1. N-covered Cu(111) at a coverage of 1.5 N atoms/nm², starting from the clean surface, surface area of 0.66 nm² per cell: RPBE//r2SCAN+rVV10 (remark: r2SCAN+rVV10 missed its lab check on level shifts) work function 4.93 eV, ΔWF vs. unmodified surface 0.27 eV
2. cubic iridium [No. 225], self-supporting film (orientation (100), thickness 0.77 nm), 4 ML thick: RPBE on rescaled r2SCAN geometries (remark: this method missed its lab check on elements' work functions) work function 5.44 eV
3. an adlayer of atomic N on Ru(10-11), 0.93 nm² cell: rev-vdW-DF2 Φ(θ = 8.6 nm⁻²) 5.96 eV, Bader net charge per adsorbed species (mean) at 8.6/nm² -0.84 e, Φ(θ = 9.7 nm⁻²) 6.13 eV, Bader net charge per adsorbed species (mean) at 9.7/nm² -0.81 e, Φ(θ = 11.9 nm⁻²) 6.40 eV, Bader net charge per adsorbed species (mean) at 11.9/nm² -0.77 e
4. adlayer of tmm on Al-terminated RuAl(100), 1.07 nm² cell, tmm: trimethylenemethane: rev-vdW-DF2 Φ(θ = 0.9 nm⁻²) 3.59 eV, Bader net charge per adsorbed species (mean) at 0.9/nm² -1.56 e, Φ(θ = 1.9 nm⁻²) 3.76 eV, Bader net charge per adsorbed species (mean) at 1.9/nm² -1.55 e, Φ(θ = 2.8 nm⁻²) 3.92 eV, Bader net charge per adsorbed species (mean) at 2.8/nm² -1.53 e
5. EtCp-covered Mo(110), in-plane cell area 1.12 nm²: rev-vdW-DF2 Φ(θ = 0.9 nm⁻²) 4.06 eV, Bader net charge per adsorbed species (mean) at 0.9/nm² -0.98 e, Φ(θ = 1.8 nm⁻²) 3.47 eV, Bader net charge per adsorbed species (mean) at 1.8/nm² -1.08 e, Φ(θ = 2.7 nm⁻²) 3.43 eV, Bader net charge per adsorbed species (mean) at 2.7/nm² -1.18 e
6. cubic cobalt aluminide [No. 221], isolated [111] wire in vacuum, 0.84 nm in diameter,, 24 atoms per unit cell, composition Al12Co12: RPBE on rescaled PBEsol geometries (remark: this method missed its lab check on elements' work functions) work function 4.46 eV
7. cubic aluminum [No. 225], self-supporting film (orientation (111), thickness 1.38 nm), 6 ML thick: PBEsol on rescaled r2SCAN geometries (remark: this method missed its lab check on elements' work functions) work function 4.10 eV
8. rhodium (111) substrate carrying an adsorbed layer of atomic fluorine, in-plane cell area 1.01 nm²: rev-vdW-DF2 Φ(θ = 13.9 nm⁻²) 8.38 eV, Bader net charge per adsorbed species (mean) at 13.9/nm² -0.49 e, Φ(θ = 15.9 nm⁻²) 8.26 eV, Bader net charge per adsorbed species (mean) at 15.9/nm² -0.50 e
9. cubic nickel monoaluminide [No. 221], self-supporting film (orientation (110), thickness 0.2 nm), 1-atomic-layer slab: r2SCAN meta-GGA (remark: this method missed its lab check on elements' work functions) work function 4.82 eV
10. an adlayer of CH on Al-terminated Al3Ti(110), 1.4 nm² cell: rev-vdW-DF2 (remark: the surface itself rearranges; at best metastable in rev-vdW-DF2; may be far too high, as forms that rebuild the surface were set aside) Φ(θ = 9.3 nm⁻²) 3.79 eV
11. pseudomorphic W overlayer on Pt(111), 1 ML: r2SCAN+rVV10 (remark: the slab's magnetism may be an artefact) work function 5.66 eV, shortest distance between the first layer and substrate Pt atoms 2.67 Å, QTAIM (Bader) charge per atom of the first layer 0.41 e, magnitude of the Hirshfeld spin moment per top-layer atom 0.00 μ_B, d-band center (εd) of the topmost layer relative to EF -0.05 eV
12. bare W(110) surface, full inhibitor layer of methanesulfonic acid (bound by MeSO3H → CH3SO3* + ½ H2), grafting density 6.1 molecules/nm², 1.48 nm² simulation cell: r2SCAN+rVV10 work function 3.09 eV
13. adsorbed Al(CH3) on the (111) surface of platinum, in-plane cell area 1.29 nm²: rev-vdW-DF2 Φ(θ = 9.3 nm⁻²) 4.27 eV, Bader net charge per adsorbed species (mean) at 9.3/nm² 1.37 e, Φ(θ = 10.1 nm⁻²) 4.30 eV, Bader net charge per adsorbed species (mean) at 10.1/nm² 1.38 e
14. OH on Si-terminated t-MoSi2(112), in-plane cell area 1.24 nm²: rev-vdW-DF2 (remark: the surface itself rearranges) Φ(θ = 6.5 nm⁻²) 4.11 eV, Bader net charge per adsorbed species (mean) at 6.5/nm² -0.81 e, Φ(θ = 9.7 nm⁻²) 4.35 eV, Bader net charge per adsorbed species (mean) at 9.7/nm² -0.82 e, Φ(θ = 11.3 nm⁻²) 4.38 eV, Bader net charge per adsorbed species (mean) at 11.3/nm² -0.81 e
15. tetragonal niobium arsenide [No. 109], isolated [110] wire in vacuum, 0.8 nm in diameter,, 14 atoms per unit cell, composition Nb7As7: RPBE on rescaled r2SCAN geometries (remark: this method missed its lab check on elements' work functions; partly reconstructed from the ideal cut) work function 4.19 eV
16. Si-terminated IrSi(011) bearing a CHC adlayer (axes b < a < c), in-plane cell area 1.57 nm²: rev-vdW-DF2 (remark: the surface itself rearranges; a forced packing, past saturation) Φ(θ = 12.7 nm⁻²) 3.29 eV, Bader net charge per adsorbed species (mean) at 12.7/nm² -0.83 e
17. Ag [Fm-3m], free-standing 1.31 nm diameter [100] nanowire, 32 atoms per repeat: r2SCAN meta-GGA (remark: this method missed its lab check on elements' work functions) work function 4.13 eV
18. tetragonal titanium aluminide [No. 123], isolated [100] wire in vacuum, 0.85 nm in diameter,, indices of the four-atom cell, 14 atoms per repeat, as Al7Ti7: RPBE on rescaled r2SCAN geometries (remark: this method missed its lab check on elements' work functions) work function 3.61 eV
19. pseudomorphic Pd overlayer on Zr(0001), 2-monolayer film: r2SCAN+rVV10 (remark: the slab's magnetism may be an artefact) work function 4.90 eV, shortest distance between the first layer and substrate Zr atoms 2.66 Å, magnitude of the Hirshfeld spin moment per top-layer atom 0.00 μ_B, d-band center (εd) of the topmost layer relative to EF -1.22 eV
20. cubic gold [No. 225], self-supporting film (orientation (111), thickness 0.24 nm), 1-atomic-layer slab: RPBE on rescaled r2SCAN geometries (remark: this method missed its lab check on elements' work functions) work function 5.52 eV
21. Si-terminated PtSi(011) bearing a SiCl adlayer (axes b < a < c), in-plane cell area 1.58 nm²: rev-vdW-DF2 (remark: lies above a mixture of thinner and denser layers in rev-vdW-DF2) Φ(θ = 5.1 nm⁻²) 5.37 eV, Bader net charge per adsorbed species (mean) at 5.1/nm² 0.27 e
22. atomic H adsorbed on Ni-terminated δ-Ni2Si(100) (axes b < a < c), in-plane cell area 1.05 nm²: rev-vdW-DF2 (remark: the surface itself rearranges; at best metastable in rev-vdW-DF2) Φ(θ = 23.9 nm⁻²) 5.10 eV, Bader net charge per adsorbed species (mean) at 23.9/nm² -0.27 e
23. cubic scandium trialuminide [No. 221], self-supporting film (orientation (111), thickness 0.71 nm), slab of 3 atomic layers, ordered O adlayer (3.5 atoms/nm²) on the top surface: PBEsol on rescaled r2SCAN geometries (remark: this method missed its lab check on elements' work functions) average work function of the top and bottom surfaces 4.29 eV
24. C6H6(ads) layer on C49-TiSi2(021) (Si-term., a < c < b), in-plane cell area 1.9 nm²: rev-vdW-DF2 Φ(θ = 2.1 nm⁻²) 4.49 eV, Bader net charge per adsorbed species (mean) at 2.1/nm² -0.01 e
25. adsorbate layer of OH on NiSi2(111) with Si termination, in-plane cell area 1.15 nm²: rev-vdW-DF2 Φ(θ = 7.8 nm⁻²) 4.59 eV, Bader net charge per adsorbed species (mean) at 7.8/nm² -0.80 e
26. adsorbate layer of CN on CoSi2(111) with Si termination, in-plane cell area 1.12 nm²: rev-vdW-DF2 Φ(θ = 0.9 nm⁻²) 5.11 eV, Bader net charge per adsorbed species (mean) at 0.9/nm² -1.33 e, Φ(θ = 3.6 nm⁻²) 5.83 eV, Bader net charge per adsorbed species (mean) at 3.6/nm² -0.93 e, Φ(θ = 5.4 nm⁻²) 6.07 eV, Bader net charge per adsorbed species (mean) at 5.4/nm² -0.92 e
27. pseudomorphic W on Au(111), 1 monolayer: r2SCAN+rVV10 work function 5.77 eV, shortest distance between the first layer and substrate Au atoms 2.79 Å, QTAIM (Bader) charge per atom of the first layer 0.33 e, magnitude of the Hirshfeld spin moment per top-layer atom 0.00 μ_B, d-band center (εd) of the topmost layer relative to EF 0.02 eV
28. pseudomorphic Ru on Ir(100), 3 monolayers: r2SCAN+rVV10 work function 4.87 eV, shortest distance between the first layer and substrate Ir atoms 2.66 Å, QTAIM (Bader) charge per atom of the first layer 0.13 e, magnitude of the Hirshfeld spin moment per top-layer atom 0.71 μ_B, d-band center (εd) of the topmost layer relative to EF -1.46 eV
29. pseudomorphic Ir overlayer on Co(0001), 3-monolayer film: r2SCAN+rVV10 work function 5.60 eV, shortest distance between the first layer and substrate Co atoms 2.61 Å, QTAIM (Bader) charge per atom of the first layer -0.17 e, magnitude of the Hirshfeld spin moment per top-layer atom 0.02 μ_B, d-band center (εd) of the topmost layer relative to EF -2.99 eV
30. atomic C adlayer on Si-terminated Mo3Si(110), in-plane cell area 1.35 nm²: rev-vdW-DF2 Φ(θ = 0.7 nm⁻²) 4.76 eV, Bader net charge per adsorbed species (mean) at 0.7/nm² -1.44 e
31. individual Na atom on free-standing graphene with a pore-6 defect (six atoms of one ring removed) and 6 N substitutionals on the rim sites, adsorbed state, 66-atom supercell of the sheet: r2SCAN+rVV10 electron work function at the surface on the atom's side 3.91 eV
32. hexagonal tungsten carbide [No. 187], self-supporting film (orientation (0001), thickness 0.71 nm), 5 atomic planes, top and bottom surfaces terminated by tungsten: PBEsol on rescaled r2SCAN geometries (remark: this method missed its lab check on elements' work functions) work function 4.95 eV